DFT results

Bi₂Sb₂SSe₅ (space group #6) by PBE+D3 (remark: doubtful: the gap is so narrow that the bands may be inverted) -> directionally averaged hole effective mass (harmonic mean) 0.278 m₀
WMoO₆ (space group #6) by rVV10 (remark: doubtful) -> directionally averaged hole effective mass (harmonic mean) 1.777 m₀
Ag₃NbS₄ (space group #215) by GGA-PBE -> directionally averaged hole effective mass (harmonic mean) 0.793 m₀, modulus of rigidity (Hill average) 12.18 GPa, polycrystalline Young's modulus (Hill) 31.14 GPa, elastic modulus C11 52.82 GPa, elastic modulus C12 8.71 GPa, elastic modulus C44 8.00 GPa
Sr₆AlInN₆ (space group #174) by GGA-PBEsol -> directionally averaged hole effective mass (harmonic mean) 1.548 m₀, energy of mixing ΔE_mix (reference states: Sr₃AlN₃ and Sr₃InN₃, both in space group P63/m) 5.532 meV/atom
ZnCdC₂O₆ (space group #148) by PBEsol+D3(BJ) -> directionally averaged hole effective mass (harmonic mean) 1.696 m₀, energy of mixing ΔE_mix (reference states: CdCO₃ and ZnCO₃, both in space group R3̄c) -0.153 meV/atom
KLaC₂O₆ (space group #8) by GGA-PBEsol -> directionally averaged hole effective mass (harmonic mean) 2.916 m₀, modulus of rigidity (Hill average) 19.92 GPa, polycrystalline Young's modulus (Hill) 50.69 GPa, ν (Hill average) 0.272, isotropic aggregate VP 4.145 km/s
SnSSe (space group #12), 2D form, 1-layer slab by rev-vdW-DF2 (remark: doubtful) -> directionally averaged hole effective mass (harmonic mean) 0.491 m₀
BN (boron nitride) (space group #187), 2D form, N = 5 layers by rev-vdW-DF2 -> directionally averaged hole effective mass (harmonic mean) 2.105 m₀
SnSiGe₂O₈ (space group #10) by GGA-PBE -> directionally averaged hole effective mass (harmonic mean) 1.492 m₀, modulus of rigidity (Hill average) 120.4 GPa, polycrystalline Young's modulus (Hill) 302.8 GPa, Γ-point frequency of the computational cell's topmost phonon branch 813.7 cm^-1, energy of mixing ΔE_mix (reference states: SnSi₃O₈ and SnGe₃O₈, both in space group P2/m) 11.89 meV/atom
Ba₄ZrPb₃O₁₂ (space group #229) by LDA -> directionally averaged hole effective mass (harmonic mean) 0.721 m₀, energy of mixing ΔE_mix (reference states: BaZrO₃ and BaPbO₃, both in space group Pm3̄m) -14.32 meV/atom
SrPbTi₂O₆ (space group #225) by GGA-PBEsol (remark: doubtful) -> directionally averaged hole effective mass (harmonic mean) 1.355 m₀
Cs₂CaHgF₆ (space group #225) by WC -> directionally averaged hole effective mass (harmonic mean) 1.630 m₀, modulus of rigidity (Hill average) 20.79 GPa, polycrystalline Young's modulus (Hill) 55.39 GPa
Zr₂SiGeO₈ (space group #47) by r²SCAN -> directionally averaged hole effective mass (harmonic mean) 2.458 m₀
InAl₂AsSb₂ (space group #8) by PBE+D4 -> directionally averaged hole effective mass (harmonic mean) 0.121 m₀
Al₂InGa₃N₆ (space group #12) by GGA-PBE -> directionally averaged hole effective mass (harmonic mean) 0.567 m₀, modulus of rigidity (Hill average) 118.2 GPa, polycrystalline Young's modulus (Hill) 298.2 GPa, Γ-point frequency of the computational cell's topmost phonon branch 660.9 cm^-1, energy of mixing ΔE_mix (reference states: InGaN₂ and AlGaN₂, both in space group R3̄m) 52.96 meV/atom, ν (Hill average) 0.262
Ti₂SnSiO₈ (space group #119) by GGA-PBEsol -> directionally averaged hole effective mass (harmonic mean) 1.415 m₀
MoSeTe (space group Cm) by vdW-DF-C09 -> directionally averaged hole effective mass (harmonic mean) 1.545 m₀
SnPtS₂Se₂ (space group #10), 2D form, N = 2 layers by PBE+D3(BJ) (remark: doubtful) -> directionally averaged hole effective mass (harmonic mean) 0.662 m₀
rhombohedral bismuth triiodide by PBE+D3(BJ) (remark: doubtful) -> directionally averaged hole effective mass (harmonic mean) 1.317 m₀
Na4H3F (space group Pm-3m) by rev-vdW-DF2 -> directionally averaged hole effective mass (harmonic mean) 0.918 m₀, energy of mixing ΔE_mix (reference states: NaF and NaH, both in space group Fm3̄m) 5.512 meV/atom
Al₃GaSb₃Bi (space group #25) by PBE+D3(BJ) -> directionally averaged hole effective mass (harmonic mean) 0.100 m₀
Bi₃SbSeTe₅ (space group #6) by PBE+D3(BJ) (remark: doubtful: the gap is so narrow that the bands may be inverted) -> directionally averaged hole effective mass (harmonic mean) 0.085 m₀
GaB₃P₄ (space group #215) by GGA-PBEsol (remark: doubtful: the gap is so narrow that the bands may be inverted) -> directionally averaged hole effective mass (harmonic mean) 0.237 m₀
HfSi₂N₄ (space group #6) by GFN1-xTB (tight binding) (remark: doubtful) -> directionally averaged hole effective mass (harmonic mean) 3.313 m₀
LiInTe₂ (lithium indium telluride) (space group #156) by r²SCAN -> directionally averaged hole effective mass (harmonic mean) 0.453 m₀
Tl3NS3 (space group R3m) by GGA-PBE (remark: doubtful: the gap is so narrow that the bands may be inverted) -> directionally averaged hole effective mass (harmonic mean) 0.679 m₀
Al₂Ga₆Te₃Se₃S₂ (space group #6) by PBE+D3(BJ) -> directionally averaged hole effective mass (harmonic mean) 0.264 m₀, energy of mixing ΔE_mix (reference states: Ga₈Te₃Se₃S₂ and Al₈Te₃Se₃S₂, both in space group Pm) 1.377 meV/atom
Ba₂Sr₂HfZr₃O₁₂ (space group #99) by GGA-PBEsol (remark: doubtful) -> directionally averaged hole effective mass (harmonic mean) 1.201 m₀
MgCdZn2O4 (space group Amm2) by vdW-DF-cx -> directionally averaged hole effective mass (harmonic mean) 0.532 m₀
MgZn₃Si₄O₁₂ (space group #5) by GGA-PBEsol -> directionally averaged hole effective mass (harmonic mean) 1.866 m₀, energy of mixing ΔE_mix (reference states: ZnSiO₃ and MgSiO₃, both in space group Ibam) -2.185 meV/atom
Ga8TeSe3S4, sheet by GLLB-SC -> directionally averaged hole effective mass (harmonic mean) 0.279 m₀
Mo₂SSe₃ (space group #8) by PBE+D3(BJ) -> directionally averaged hole effective mass (harmonic mean) 0.846 m₀